With PBEsol+DMFT at 600 K, paramagnetic, we obtain for Ca3Cu2O4F2 (space group I4/mmm, #139) (double counting: following, kelvin: 600) a largest long-lived local moment of the paramagnet along a single axis from dynamical mean-field theory of 0.3 μ_B and a largest DMFT instantaneous on-site magnetic moment (z component) of 0.82 μ_B.

With PBEsol+DMFT at 600 K, paramagnetic, we obtain for vanadium tribromide (VBr3) (space group C2/m, #12) (double counting: following, kelvin: 600) a largest long-lived local moment of the paramagnet along a single axis from dynamical mean-field theory of 2.1 μ_B.